Relaxed structures from a DFT study of an N vacancy near the interface of pseudomorphic Al0.5Ga0.5N on GaN(0001)

They can include metastable forms and reference structures, such as a clean host or a free molecule. Learned potentials proposed many of the starting structures, and made any amorphous part.

A periodic cell (Al40Ga120N159, charge -2, net moment 1 μB), relaxed in HSE06:
319
Lattice="12.7344 0 0 0 11.0283 0 0 0 25.6158" pbc="T T T"
N 7.926 4.594 0.647
N 3.164 1.827 0.696
N 9.531 1.841 0.672
N 12.717 1.844 0.73
N 6.352 1.854 0.692
N 1.551 4.609 0.711
N 4.761 4.601 0.717
N 11.116 4.602 0.726
N 3.16 7.362 0.737
N 6.352 7.359 0.68
N 9.531 7.357 0.719
N 12.707 7.36 0.682
N 1.574 10.115 0.727
N 4.759 10.112 0.676
N 7.943 10.118 0.716
N 11.121 10.113 0.678
Ga 4.76 0.922 1.323
Ga 7.941 0.932 1.329
Ga 11.118 0.921 1.331
Ga 3.156 3.677 1.314
Ga 6.348 3.685 1.336
Ga 9.515 3.679 1.318
Ga 1.561 6.442 1.344
Ga 4.763 6.439 1.335
Ga 7.934 6.428 1.32
Ga 11.125 6.442 1.345
Ga 3.172 9.203 1.347
Ga 6.347 9.192 1.328
Ga 9.536 9.198 1.34
Ga 12.71 9.194 1.333
Ga 1.578 0.924 1.352
Ga 12.709 3.683 1.355
N 1.579 0.922 3.307
N 4.766 0.921 3.288
N 7.946 0.924 3.289
N 11.126 0.92 3.291
N 3.167 3.678 3.286
N 6.356 3.68 3.293
N 9.531 3.678 3.283
N 12.717 3.679 3.309
N 1.574 6.439 3.303
N 4.764 6.438 3.295
N 7.944 6.431 3.284
N 11.13 6.438 3.3
N 3.174 9.197 3.303
N 6.354 9.192 3.289
N 9.539 9.194 3.296
N 12.719 9.193 3.294
Ga 3.174 1.843 3.926
Ga 6.355 1.841 3.926
Ga 9.536 1.842 3.926
Ga 12.719 1.839 3.932
Ga 1.58 4.598 3.93
Ga 4.76 4.597 3.922
Ga 7.945 4.597 3.929
Ga 11.123 4.597 3.928
Ga 3.172 7.356 3.928
Ga 6.356 7.354 3.926
Ga 9.535 7.354 3.926
Ga 12.72 7.357 3.937
Ga 1.578 10.111 3.932
Ga 4.766 10.114 3.931
Ga 7.946 10.113 3.924
Ga 11.13 10.112 3.932
N 3.178 1.839 5.887
N 6.361 1.839 5.885
N 9.543 1.839 5.886
N 12.726 1.838 5.891
N 1.585 4.596 5.889
N 4.768 4.595 5.883
N 7.952 4.596 5.887
N 11.133 4.596 5.888
N 3.177 7.353 5.888
N 6.361 7.353 5.885
N 9.542 7.353 5.885
N 12.726 7.354 5.893
N 1.584 10.109 5.891
N 4.769 10.111 5.888
N 7.952 10.111 5.884
N 11.136 10.11 5.889
Ga 1.586 0.919 6.524
Ga 4.769 0.92 6.522
Ga 7.952 0.919 6.522
Ga 11.136 0.92 6.524
Ga 3.178 3.676 6.521
Ga 6.359 3.677 6.522
Ga 9.544 3.676 6.523
Ga 12.727 3.677 6.523
Ga 1.586 6.434 6.524
Ga 4.769 6.433 6.521
Ga 7.952 6.434 6.522
Ga 11.134 6.434 6.525
Ga 3.178 9.19 6.525
Ga 6.362 9.191 6.521
Ga 9.543 9.191 6.522
Ga 12.728 9.191 6.527
N 1.592 0.917 8.485
N 4.776 0.917 8.481
N 7.96 0.916 8.483
N 11.144 0.917 8.482
N 0.001 3.674 8.484
N 3.184 3.674 8.48
N 6.368 3.674 8.482
N 9.552 3.674 8.481
N 1.592 6.432 8.482
N 4.775 6.431 8.482
N 7.96 6.431 8.48
N 11.143 6.431 8.485
N 0.001 9.189 8.485
N 3.184 9.188 8.485
N 6.368 9.188 8.479
N 9.552 9.188 8.483
Ga 0.001 1.836 9.12
Ga 3.185 1.837 9.115
Ga 6.367 1.834 9.117
Ga 9.553 1.836 9.114
Ga 1.594 4.594 9.116
Ga 4.775 4.592 9.117
Ga 7.961 4.594 9.114
Ga 11.144 4.592 9.119
Ga 3.183 7.349 9.12
Ga 9.551 7.35 9.118
Ga 0.003 7.351 9.119
Ga 6.368 7.351 9.114
Ga 1.592 10.107 9.122
Ga 4.777 10.107 9.116
Ga 7.958 10.105 9.117
Ga 11.145 10.108 9.118
N 0.005 1.833 11.082
N 3.191 1.836 11.072
N 6.371 1.83 11.079
N 9.561 1.833 11.071
N 1.602 4.593 11.075
N 4.78 4.59 11.078
N 7.969 4.593 11.072
N 11.15 4.59 11.08
N 3.186 7.347 11.081
N 9.556 7.347 11.079
N 0.01 7.35 11.078
N 6.374 7.35 11.071
N 1.596 10.104 11.084
N 4.782 10.104 11.074
N 7.962 10.1 11.079
N 11.152 10.106 11.077
Ga 1.602 0.917 11.711
Ga 4.777 0.911 11.716
Ga 7.97 0.913 11.701
Ga 11.149 0.913 11.719
Ga 0.013 3.674 11.71
Ga 3.189 3.67 11.717
Ga 6.377 3.672 11.702
Ga 9.559 3.669 11.711
Ga 1.597 6.427 11.723
Ga 4.784 6.43 11.706
Ga 7.963 6.431 11.712
Ga 11.152 6.43 11.708
Ga 0.006 9.185 11.722
Ga 3.192 9.186 11.712
Ga 6.37 9.183 11.719
Ga 9.56 9.187 11.708
N 1.639 0.933 13.667
N 4.752 0.891 13.682
N 8.009 0.924 13.654
N 11.13 0.895 13.688
N 9.543 3.65 13.676
N 0.052 3.689 13.666
N 3.169 3.652 13.682
N 6.416 3.685 13.655
N 1.576 6.409 13.692
N 4.819 6.445 13.658
N 7.941 6.416 13.678
N 11.188 6.446 13.663
N 3.226 9.2 13.669
N 6.347 9.165 13.688
N 9.596 9.201 13.663
N 12.719 9.168 13.692
Al 7.982 4.592 14.246
Ga 0.021 1.834 14.287
Al 3.198 1.837 14.277
Ga 6.384 1.821 14.262
Al 9.565 1.829 14.263
Al 1.614 4.587 14.279
Ga 4.793 4.59 14.277
Ga 11.165 4.591 14.281
Al 0.014 7.346 14.273
Ga 3.203 7.345 14.292
Al 6.376 7.342 14.272
Ga 9.567 7.347 14.282
Ga 1.61 10.108 14.29
Al 4.786 10.101 14.274
Ga 7.973 10.1 14.282
Al 11.155 10.102 14.271
N 7.97 4.58 16.126
N 0.052 1.849 16.244
N 3.174 1.827 16.172
N 6.416 1.82 16.204
N 9.538 1.809 16.157
N 1.595 4.569 16.174
N 4.84 4.598 16.222
N 11.201 4.606 16.236
N 6.345 7.319 16.167
N 12.72 7.331 16.167
N 3.234 7.356 16.249
N 9.597 7.361 16.239
N 1.64 10.127 16.249
N 4.758 10.08 16.169
N 8.001 10.106 16.239
N 11.126 10.084 16.166
Al 6.421 3.654 16.742
Al 1.627 0.929 16.822
Ga 4.781 0.909 16.811
Al 7.983 0.906 16.795
Ga 11.154 0.909 16.809
Al 0.037 3.676 16.807
Ga 9.566 3.664 16.799
Ga 1.6 6.42 16.818
Al 4.799 6.403 16.83
Ga 7.962 6.417 16.804
Al 11.166 6.43 16.805
Ga 0.01 9.183 16.814
Al 3.206 9.183 16.812
Ga 6.367 9.166 16.82
Al 9.572 9.183 16.805
Ga 3.225 3.68 16.857
N 6.55 3.616 18.573
N 8.028 0.9 18.686
N 1.662 0.958 18.717
N 0.068 3.694 18.693
N 4.817 6.413 18.717
N 11.191 6.45 18.699
N 3.229 9.206 18.701
N 9.601 9.196 18.697
N 4.758 0.9 18.769
N 11.137 0.894 18.766
N 9.574 3.645 18.753
N 3.221 3.691 18.809
N 1.566 6.418 18.769
N 7.936 6.405 18.764
N 6.339 9.147 18.783
N 12.72 9.178 18.772
Ga 0.032 1.849 19.342
Ga 6.412 1.826 19.299
Al 9.565 1.823 19.325
Al 7.996 4.569 19.3
Ga 11.186 4.594 19.338
Ga 3.208 7.34 19.337
Ga 9.565 7.344 19.335
Al 0.005 7.352 19.341
Ga 1.62 10.128 19.344
Al 4.776 10.106 19.342
Ga 7.975 10.089 19.336
Al 11.148 10.102 19.336
Al 3.216 1.885 19.382
Al 1.623 4.595 19.356
Al 6.343 7.307 19.36
Ga 5 4.524 19.507
N 9.517 1.804 21.219
N 1.458 4.607 21.225
N 7.983 4.57 21.197
N 12.672 7.358 21.232
N 4.728 10.107 21.233
N 11.096 10.091 21.227
N 6.417 1.824 21.265
N 0.021 1.868 21.303
N 3.168 1.93 21.27
N 11.161 4.618 21.298
N 6.249 7.265 21.257
N 3.157 7.419 21.293
N 9.557 7.367 21.296
N 7.972 10.098 21.298
N 1.617 10.175 21.303
Al 6.381 3.684 21.69
Ga 7.915 6.412 21.849
Al 7.963 0.903 21.853
Ga 11.134 0.913 21.861
Al 1.619 0.988 21.872
Ga 4.75 0.955 21.856
Ga 9.551 3.66 21.857
Al 12.715 3.688 21.876
Ga 1.551 6.436 21.866
Al 4.613 6.36 21.922
Al 11.13 6.441 21.862
Al 3.171 9.225 21.867
Ga 6.321 9.155 21.861
Al 9.545 9.186 21.863
Ga 12.723 9.207 21.862
Ga 3.207 3.959 21.951
N 6.345 3.728 23.645
N 7.976 0.947 23.749
N 1.604 0.945 23.769
N 4.721 0.909 23.82
N 11.091 0.904 23.822
N 9.488 3.657 23.817
N 12.731 3.703 23.774
N 1.528 6.422 23.835
N 7.903 6.42 23.812
N 4.786 6.483 23.808
N 11.154 6.459 23.76
N 3.198 9.224 23.765
N 6.316 9.178 23.821
N 9.569 9.216 23.759
N 12.682 9.179 23.823
N 3.074 3.645 23.936
Ga 6.345 1.871 24.341
Al 3.152 1.84 24.407
Al 9.528 1.84 24.389
Ga 12.722 1.849 24.392
Al 1.542 4.6 24.431
Ga 4.724 4.603 24.362
Al 7.91 4.595 24.352
Ga 11.114 4.604 24.389
Ga 3.155 7.37 24.402
Al 6.345 7.361 24.395
Ga 9.532 7.357 24.38
Al 12.706 7.359 24.397
Ga 1.577 10.124 24.387
Al 4.755 10.118 24.391
Ga 7.944 10.121 24.378
Al 11.121 10.113 24.394

A periodic cell (Al80Ga240N319, charge +3), relaxed in HSE06:
639
Lattice="12.7344 11.0283 0 -12.7344 11.0283 0 0 0 25.6158" pbc="T T T"
N 0.004 1.841 0.723
N -4.777 4.594 0.679
N -1.588 4.596 0.724
N 1.591 4.596 0.691
N 4.776 4.597 0.699
N -6.37 7.352 0.679
N -3.182 7.354 0.724
N -0.002 7.351 0.682
N 3.184 7.353 0.738
N 6.365 7.351 0.692
N -11.141 10.113 0.724
N -7.962 10.11 0.682
N -4.775 10.113 0.725
N -1.595 10.109 0.679
N 1.594 10.109 0.725
N 4.772 10.106 0.679
N 7.959 10.109 0.725
N 11.14 10.109 0.679
N -9.552 12.867 0.691
N -6.367 12.868 0.739
N -3.189 12.867 0.679
N 0 12.868 0.724
N 3.181 12.864 0.678
N 6.369 12.866 0.723
N 9.549 12.865 0.679
N -4.779 15.624 0.692
N -1.593 15.625 0.726
N 1.588 15.622 0.678
N 4.777 15.625 0.723
N -3.183 18.382 0.727
N -0.003 18.38 0.679
N 3.185 18.383 0.723
Ga -3.192 3.673 1.341
Ga -4.782 6.429 1.339
Ga -6.372 9.183 1.344
Ga -0.008 9.19 1.344
Ga -1.595 11.944 1.342
Ga 4.769 11.949 1.34
Ga 11.135 11.944 1.342
Ga 3.178 14.703 1.338
Ga 1.587 17.458 1.339
Ga -0.007 20.214 1.342
Ga -0.003 3.676 1.364
Ga 3.178 3.674 1.353
Ga -1.591 6.437 1.357
Ga 1.577 6.435 1.36
Ga 4.781 6.437 1.365
Ga -9.547 9.189 1.357
Ga -3.178 9.192 1.355
Ga 3.188 9.204 1.365
Ga 6.361 9.197 1.352
Ga 9.557 9.196 1.358
Ga -11.145 11.946 1.364
Ga -7.966 11.935 1.36
Ga -4.763 11.946 1.366
Ga 1.597 11.954 1.354
Ga 7.963 11.954 1.354
Ga -6.362 14.709 1.365
Ga -3.182 14.698 1.352
Ga 0.007 14.708 1.354
Ga 6.371 14.708 1.351
Ga -4.773 17.464 1.359
Ga -1.584 17.466 1.358
Ga 4.78 17.463 1.352
N -3.185 3.675 3.295
N 0.003 3.677 3.308
N 3.184 3.677 3.299
N -4.778 6.433 3.294
N -1.59 6.434 3.305
N 1.589 6.432 3.305
N 4.776 6.431 3.306
N -9.55 9.193 3.305
N -6.37 9.191 3.297
N -3.183 9.192 3.304
N -0.002 9.189 3.297
N 3.185 9.191 3.309
N 6.364 9.189 3.301
N 9.552 9.192 3.306
N -7.962 11.947 3.305
N -4.775 11.95 3.309
N -1.596 11.947 3.296
N 1.592 11.948 3.303
N 4.773 11.945 3.295
N 7.96 11.948 3.303
N 11.141 11.947 3.295
N -11.141 11.95 3.308
N -6.369 14.708 3.306
N -3.188 14.703 3.301
N 0 14.706 3.303
N 3.18 14.703 3.293
N 6.368 14.705 3.301
N -4.778 17.461 3.305
N -1.592 17.463 3.306
N 1.589 17.461 3.294
N 4.776 17.463 3.302
N -0.002 20.218 3.296
Ga -0.003 1.837 3.942
Ga -4.776 4.596 3.938
Ga -1.596 4.595 3.94
Ga 1.591 4.596 3.948
Ga -6.367 7.351 3.939
Ga -3.187 7.352 3.937
Ga -0.003 7.355 3.946
Ga 3.182 7.353 3.945
Ga 6.367 7.355 3.948
Ga -11.144 10.107 3.94
Ga -7.959 10.106 3.945
Ga -4.777 10.107 3.94
Ga -1.593 10.111 3.941
Ga 1.588 10.111 3.94
Ga 4.776 10.113 3.945
Ga 7.958 10.111 3.94
Ga 11.144 10.111 3.941
Ga -9.552 12.867 3.948
Ga -6.368 12.866 3.945
Ga -3.182 12.866 3.946
Ga -0.002 12.867 3.937
Ga 3.184 12.868 3.938
Ga 6.365 12.867 3.935
Ga 9.551 12.868 3.939
Ga -4.774 15.624 3.948
Ga -1.592 15.624 3.94
Ga 1.593 15.624 3.938
Ga 4.774 15.623 3.934
Ga -3.182 18.382 3.943
Ga 0.002 18.381 3.94
Ga 3.182 18.379 3.936
Ga 4.774 4.595 3.951
N -0.001 1.838 5.896
N -4.776 4.595 5.892
N -1.592 4.595 5.894
N 1.593 4.595 5.899
N 4.774 4.595 5.901
N -6.368 7.353 5.892
N -3.185 7.352 5.891
N 0 7.352 5.898
N 3.183 7.351 5.898
N 6.365 7.351 5.899
N -11.144 10.11 5.894
N -7.96 10.111 5.897
N -4.777 10.11 5.894
N -1.593 10.11 5.894
N 1.591 10.109 5.894
N 4.774 10.109 5.897
N 7.957 10.109 5.894
N 11.142 10.11 5.894
N -9.551 12.868 5.899
N -6.369 12.868 5.898
N -3.185 12.867 5.898
N -0.002 12.866 5.891
N 3.183 12.866 5.892
N 6.366 12.866 5.89
N 9.55 12.866 5.893
N -4.778 15.623 5.899
N -1.594 15.623 5.894
N 1.591 15.624 5.892
N 4.774 15.623 5.889
N -3.186 18.38 5.896
N -0.001 18.381 5.893
N 3.182 18.381 5.891
Ga -3.186 3.676 6.527
Ga -0.003 3.676 6.532
Ga 3.183 3.676 6.538
Ga -4.777 6.433 6.527
Ga -1.595 6.433 6.529
Ga 1.591 6.434 6.534
Ga 4.774 6.434 6.538
Ga -9.553 9.189 6.529
Ga -6.368 9.189 6.529
Ga -3.185 9.19 6.528
Ga -0.001 9.192 6.53
Ga 3.182 9.191 6.532
Ga 6.366 9.191 6.532
Ga 9.55 9.191 6.53
Ga -11.145 11.947 6.532
Ga -7.96 11.947 6.534
Ga -4.777 11.947 6.532
Ga -1.591 11.947 6.529
Ga 1.591 11.948 6.528
Ga 4.775 11.949 6.528
Ga 7.957 11.948 6.528
Ga 11.141 11.947 6.529
Ga -6.368 14.704 6.538
Ga -3.184 14.705 6.532
Ga 0 14.704 6.527
Ga 3.183 14.705 6.526
Ga 6.365 14.705 6.525
Ga -4.776 17.462 6.534
Ga -1.592 17.462 6.53
Ga 1.591 17.461 6.527
Ga 4.774 17.461 6.526
Ga -0.001 20.218 6.529
N -3.185 3.676 8.483
N -0.001 3.677 8.491
N 3.183 3.677 8.495
N -4.777 6.433 8.482
N -1.594 6.433 8.487
N 1.592 6.433 8.491
N 4.774 6.432 8.497
N -9.553 9.19 8.487
N -6.368 9.19 8.485
N -3.185 9.19 8.486
N -0.001 9.191 8.485
N 3.182 9.189 8.491
N 6.366 9.189 8.489
N 9.549 9.19 8.488
N -11.143 11.948 8.491
N -7.96 11.949 8.491
N -4.778 11.948 8.491
N -1.593 11.947 8.485
N 1.59 11.947 8.486
N 4.774 11.948 8.483
N 7.957 11.947 8.486
N 11.141 11.947 8.485
N -6.37 14.705 8.497
N -3.186 14.705 8.489
N -0.002 14.704 8.486
N 3.182 14.704 8.481
N 6.365 14.704 8.484
N -4.778 17.461 8.491
N -1.594 17.461 8.487
N 1.591 17.462 8.482
N 4.774 17.461 8.484
N -0.001 20.219 8.484
Ga -0.004 1.837 9.119
Ga -4.777 4.596 9.113
Ga -1.596 4.595 9.118
Ga 1.591 4.595 9.122
Ga 4.773 4.595 9.129
Ga -6.368 7.351 9.114
Ga -3.187 7.351 9.117
Ga -0.002 7.354 9.116
Ga 3.181 7.353 9.125
Ga 6.367 7.354 9.123
Ga -11.145 10.107 9.118
Ga -7.959 10.108 9.116
Ga -4.778 10.107 9.118
Ga -1.593 10.11 9.116
Ga 1.588 10.11 9.118
Ga 4.775 10.112 9.116
Ga 7.957 10.11 9.119
Ga 11.143 10.11 9.116
Ga -9.552 12.866 9.122
Ga -6.369 12.865 9.125
Ga -3.183 12.866 9.116
Ga -0.002 12.866 9.117
Ga 3.183 12.868 9.114
Ga 6.365 12.867 9.117
Ga 9.55 12.867 9.115
Ga -4.775 15.624 9.122
Ga -1.593 15.623 9.118
Ga 1.592 15.624 9.114
Ga 4.773 15.623 9.116
Ga -3.185 18.381 9.119
Ga 0.001 18.381 9.115
Ga 3.181 18.378 9.117
N -0.005 1.836 11.081
N -4.775 4.596 11.072
N -1.597 4.594 11.08
N 1.594 4.595 11.085
N 4.771 4.594 11.098
N -6.367 7.353 11.072
N -3.188 7.35 11.079
N 0 7.354 11.075
N 3.182 7.35 11.091
N 6.365 7.353 11.086
N -11.146 10.107 11.08
N -7.959 10.109 11.075
N -4.78 10.107 11.08
N -1.592 10.11 11.074
N 1.587 10.109 11.08
N 4.776 10.112 11.075
N 7.955 10.108 11.08
N 11.143 10.11 11.074
N -9.551 12.869 11.085
N -6.371 12.867 11.091
N -3.182 12.867 11.075
N -0.004 12.865 11.079
N 3.184 12.868 11.072
N 6.363 12.865 11.078
N 9.551 12.868 11.073
N -4.777 15.623 11.086
N -1.595 15.622 11.08
N 1.593 15.625 11.072
N 4.771 15.622 11.076
N -3.187 18.379 11.081
N 0.001 18.381 11.073
N 3.18 18.378 11.078
Ga -3.19 3.675 11.71
Ga -0.005 3.675 11.7
Ga 3.179 3.674 11.72
Ga -4.78 6.431 11.71
Ga -1.594 6.434 11.7
Ga 1.584 6.434 11.711
Ga 4.776 6.435 11.711
Ga -9.551 9.188 11.7
Ga -6.371 9.186 11.711
Ga -3.183 9.19 11.7
Ga -0.005 9.191 11.711
Ga 3.183 9.197 11.7
Ga 6.364 9.194 11.712
Ga 9.552 9.193 11.701
Ga -11.147 11.944 11.7
Ga -7.963 11.941 11.711
Ga -4.771 11.945 11.7
Ga -1.593 11.945 11.711
Ga 4.771 11.949 11.711
Ga 11.136 11.945 11.711
Ga 1.593 11.951 11.7
Ga 7.958 11.95 11.7
Ga -6.366 14.705 11.711
Ga -3.183 14.701 11.711
Ga 0.002 14.706 11.7
Ga 3.18 14.704 11.71
Ga 6.367 14.706 11.699
Ga -4.776 17.462 11.712
Ga -1.589 17.462 11.7
Ga 1.589 17.459 11.711
Ga 4.776 17.461 11.7
Ga -0.004 20.216 11.711
N -3.217 3.659 13.681
N 0.025 3.692 13.66
N 3.155 3.66 13.713
N -4.807 6.415 13.681
N 1.557 6.418 13.686
N 4.804 6.448 13.69
N -1.564 6.45 13.659
N -9.522 9.206 13.659
N -6.398 9.171 13.683
N -3.153 9.207 13.659
N -0.032 9.174 13.683
N 3.212 9.213 13.66
N 6.336 9.177 13.684
N 9.58 9.209 13.66
N -7.99 11.925 13.685
N -1.622 11.93 13.683
N 4.744 11.932 13.682
N 11.11 11.93 13.683
N -11.117 11.962 13.66
N -4.742 11.962 13.66
N 1.621 11.967 13.658
N 7.988 11.967 13.659
N -6.341 14.723 13.69
N -3.212 14.685 13.684
N 0.031 14.723 13.658
N 3.153 14.688 13.68
N 6.396 14.722 13.657
N -4.804 17.446 13.686
N 1.561 17.444 13.681
N -1.562 17.479 13.659
N 4.805 17.478 13.657
N -0.033 20.2 13.683
Al 1.574 4.6 14.247
Al -9.556 12.849 14.247
Ga -0.003 1.837 14.268
Al -4.78 4.595 14.256
Ga -1.598 4.597 14.268
Ga 4.776 4.597 14.275
Al -6.37 7.348 14.256
Ga -3.186 7.352 14.268
Al -0.01 7.356 14.256
Ga 3.171 7.366 14.259
Al 6.376 7.362 14.251
Ga -11.143 10.104 14.268
Al -7.961 10.099 14.256
Ga -4.773 10.103 14.268
Al -1.595 10.109 14.256
Ga 1.589 10.117 14.268
Al 4.774 10.116 14.257
Ga 7.963 10.116 14.268
Al 11.141 10.109 14.257
Ga -6.363 12.85 14.259
Al -3.181 12.864 14.256
Ga 0.002 12.87 14.268
Al 3.182 12.869 14.257
Ga 6.368 12.871 14.269
Al 9.547 12.867 14.256
Al -4.763 15.628 14.251
Ga -1.585 15.625 14.268
Al 1.592 15.623 14.256
Ga 4.776 15.625 14.269
Ga -3.176 18.386 14.268
Al 0 18.378 14.257
Ga 3.185 18.378 14.269
N 0.027 1.854 16.236
N -4.811 4.577 16.156
N -1.571 4.613 16.233
N 1.538 4.584 16.155
N -6.401 7.331 16.157
N -0.037 7.336 16.159
N 6.348 7.349 16.156
N -3.157 7.367 16.232
N 3.198 7.385 16.231
N -11.116 10.118 16.234
N -7.992 10.086 16.159
N -4.746 10.118 16.233
N -1.626 10.091 16.158
N 1.614 10.133 16.234
N 4.742 10.095 16.16
N 7.991 10.132 16.235
N 11.11 10.091 16.158
N -9.588 12.826 16.155
N -3.215 12.846 16.16
N 9.518 12.85 16.157
N -6.334 12.864 16.231
N 0.027 12.886 16.232
N 3.15 12.85 16.157
N 6.395 12.885 16.232
N -4.789 15.61 16.156
N -1.558 15.642 16.234
N 1.561 15.606 16.156
N 4.803 15.64 16.231
N -3.153 18.399 16.235
N -0.032 18.36 16.157
N 3.212 18.395 16.232
N 4.803 4.612 16.335
Ga 3.105 3.631 16.725
Al 4.779 6.507 16.735
Al -6.303 14.672 16.735
Ga -3.202 3.672 16.792
Al -0.019 3.675 16.788
Ga -4.787 6.426 16.794
Al -1.594 6.437 16.789
Ga 1.569 6.44 16.787
Al -9.548 9.184 16.79
Ga -6.375 9.176 16.793
Al -3.177 9.187 16.788
Ga -0.013 9.191 16.792
Al 3.181 9.216 16.786
Ga 6.364 9.208 16.791
Al 9.558 9.197 16.789
Al -11.153 11.932 16.788
Ga -7.965 11.924 16.787
Al -4.757 11.933 16.786
Ga -1.595 11.94 16.793
Ga 11.127 11.941 16.793
Al 1.595 11.959 16.788
Ga 4.765 11.953 16.794
Al 7.963 11.958 16.789
Ga -3.171 14.695 16.791
Al 0.012 14.709 16.788
Ga 3.176 14.702 16.794
Al 6.369 14.709 16.79
Ga -4.772 17.464 16.789
Al -1.582 17.466 16.789
Ga 1.584 17.455 16.794
Al 4.779 17.461 16.791
Ga -0.013 20.207 16.792
N 0.03 3.695 18.691
Ga 4.774 4.596 18.738
N -1.557 6.453 18.689
N 4.805 6.482 18.679
N -9.516 9.208 18.689
N -3.147 9.206 18.687
N 3.214 9.219 18.69
N 9.585 9.21 18.69
N -11.111 11.963 18.691
N -4.738 11.96 18.69
N 1.624 11.974 18.688
N 7.993 11.972 18.688
N -6.311 14.706 18.679
N 0.037 14.726 18.687
N 6.399 14.725 18.688
N -1.56 17.483 18.689
N 4.809 17.48 18.689
N 3.135 3.649 18.755
N -3.219 3.659 18.756
N -4.808 6.415 18.758
N 1.561 6.416 18.763
N -6.4 9.17 18.759
N -0.033 9.173 18.759
N 6.336 9.177 18.761
N -7.989 11.929 18.763
N -1.622 11.929 18.76
N 4.743 11.932 18.76
N 11.11 11.93 18.76
N -3.213 14.685 18.761
N 3.152 14.688 18.758
N -4.811 17.442 18.763
N 1.56 17.444 18.758
N -0.034 20.198 18.757
Ga 0 1.838 19.318
Al -4.787 4.593 19.323
Ga -1.6 4.604 19.315
Al 1.564 4.601 19.304
Al -6.375 7.342 19.323
Ga -3.181 7.353 19.323
Al -0.017 7.356 19.323
Ga 3.168 7.38 19.302
Al 6.378 7.365 19.308
Ga -11.138 10.097 19.315
Al -7.965 10.091 19.323
Ga -4.765 10.094 19.315
Al -1.6 10.106 19.322
Ga 1.586 10.13 19.315
Al 4.769 10.119 19.319
Ga 7.976 10.127 19.312
Al 11.139 10.106 19.323
Al -9.56 12.84 19.304
Ga -6.352 12.84 19.302
Al -3.182 12.859 19.318
Ga 0.008 12.877 19.322
Al 3.177 12.87 19.323
Ga 6.374 12.877 19.323
Al 9.544 12.868 19.322
Al -4.761 15.628 19.308
Ga -1.57 15.632 19.312
Al 1.591 15.622 19.323
Ga 4.783 15.628 19.325
Ga -3.166 18.391 19.323
Al -0.002 18.375 19.323
Ga 3.193 18.378 19.324
N -4.817 4.575 21.218
N 1.528 4.589 21.211
N -6.405 7.327 21.218
N -0.036 7.333 21.221
N 6.351 7.351 21.211
N -7.995 10.088 21.221
N -1.633 10.089 21.219
N 4.738 10.089 21.222
N 11.112 10.09 21.219
N -9.589 12.815 21.211
N -3.223 12.846 21.222
N 3.146 12.848 21.219
N 9.521 12.853 21.218
N -4.787 15.613 21.211
N 1.563 15.605 21.218
N -0.035 18.357 21.218
N 0.036 1.858 21.291
N -1.583 4.621 21.282
N -3.154 7.364 21.287
N 3.182 7.409 21.278
N -11.115 10.102 21.282
N -4.741 10.094 21.281
N 8.009 10.145 21.281
N 1.596 10.151 21.281
N -6.321 12.839 21.278
N 0.023 12.893 21.288
N 6.398 12.885 21.289
N 4.805 15.639 21.288
N -1.541 15.651 21.281
N -3.156 18.398 21.291
N 3.216 18.394 21.288
Ga -3.214 3.674 21.861
Al -0.074 3.675 21.862
Ga -4.79 6.424 21.86
Al -1.598 6.44 21.862
Ga 1.556 6.449 21.883
Al -9.545 9.176 21.862
Ga -6.379 9.164 21.862
Al -3.173 9.175 21.861
Ga -0.023 9.193 21.862
Al 9.566 9.199 21.863
Al 3.146 9.274 21.86
Ga 6.396 9.272 21.861
Al -11.179 11.882 21.862
Ga -7.964 11.907 21.883
Al -4.726 11.874 21.86
Ga -1.589 11.935 21.862
Ga 11.122 11.937 21.862
Al 1.588 11.972 21.861
Ga 4.764 11.964 21.862
Al 7.97 11.97 21.861
Ga -3.101 14.691 21.862
Al 0.024 14.712 21.862
Ga 3.177 14.703 21.86
Al 6.368 14.71 21.861
Ga -4.764 17.47 21.882
Al -1.578 17.471 21.863
Ga 1.586 17.454 21.86
Al 4.78 17.458 21.861
Ga -0.017 20.197 21.861
Ga 2.783 3.445 21.99
Al 4.778 6.927 22.006
Al -5.941 14.461 22.005
N 0.04 3.699 23.749
N 3.218 9.208 23.749
N -11.103 11.971 23.749
N -4.744 11.97 23.749
N -3.217 3.657 23.817
N 3.146 3.655 23.816
N -4.81 6.413 23.817
N 1.555 6.417 23.825
N -1.557 6.454 23.755
N 4.811 6.462 23.758
N -9.516 9.21 23.755
N -6.401 9.17 23.818
N -3.148 9.21 23.755
N -0.035 9.173 23.817
N 6.332 9.167 23.811
N 9.586 9.213 23.755
N -7.992 11.925 23.825
N -1.628 11.929 23.817
N 4.741 11.927 23.817
N 11.111 11.93 23.817
N 1.625 11.97 23.755
N 7.995 11.968 23.755
N -6.326 14.723 23.758
N -3.223 14.687 23.811
N 0.034 14.726 23.755
N 3.149 14.685 23.817
N 6.402 14.724 23.755
N -4.807 17.444 23.825
N 1.557 17.442 23.817
N -1.557 17.483 23.756
N 4.81 17.481 23.755
N -0.034 20.199 23.817
Ga -0.001 1.838 24.397
Al -4.783 4.593 24.4
Ga -1.6 4.603 24.398
Al 1.554 4.615 24.436
Ga 4.785 4.602 24.386
Al -6.372 7.344 24.4
Ga -3.184 7.353 24.394
Al -0.022 7.36 24.408
Ga 3.148 7.379 24.435
Al 6.398 7.368 24.437
Ga -11.138 10.099 24.398
Al -7.964 10.087 24.408
Ga -4.768 10.097 24.398
Al -1.599 10.109 24.402
Ga 1.585 10.125 24.398
Al 4.77 10.117 24.405
Ga 7.975 10.123 24.4
Al 11.142 10.109 24.402
Al -9.553 12.824 24.436
Ga -6.363 12.823 24.435
Al -3.182 12.86 24.405
Ga 0.005 12.873 24.394
Al 3.179 12.869 24.4
Ga 6.372 12.874 24.392
Al 9.546 12.867 24.402
Al -4.747 15.644 24.437
Ga -1.573 15.633 24.4
Al 1.591 15.622 24.4
Ga 4.78 15.626 24.391
Ga -3.161 18.395 24.402
Al 0.001 18.377 24.401
Ga 3.19 18.377 24.392
